[HSE06 on r²SCAN geometries] a-InGaZnO4, O atom (of a hydroxyl; neighbours In at 2.10 Å (which has 5 O), Ga at 2.22 Å (5 O), In at 2.28 Å (7 O); H at 1.011 Å; 1.01 Å from the defect) at interstitial H (charge -1; as a hydroxyl; nearest metals In at 2.4 Å, Zn at 2.5 Å, Ga at 2.6 Å, Zn at 2.9 Å and In at 3.0 Å) (remark: such values missed their lab check; a learned potential made the glass; the structure isn't a minimum in HSE06; it may ionize in a larger cell; metals trap two of the electrons, and in HSE06 such forms are almost never as stable as charge +1; the sign means little, as η is near 1): C_Q(¹⁷O) = 5.72 MHz, quadrupolar asymmetry = 0.74